First-principles data

MnFeZrGe2 in I-4m2, +2% biaxial strain in the (110) plane / r²SCAN / magnetization M: 1.05 μ_B/atom
Cu₃Nb in Pm-3m, No. 221 / HSE (remark: doubtful) / magnetization M: 0.71 μ_B/atom